Computed values

B2GP-PLYP-D3(BJ)//ωB97X-D3(BJ) gives the gas-phase ion-pair formation e⁻ + GaEt → Ga⁺ + C2H5⁻ + e⁻ (remark: not checked against measurements) an E$_{th}$ (thermochemical, 0 K) of 8.69 eV.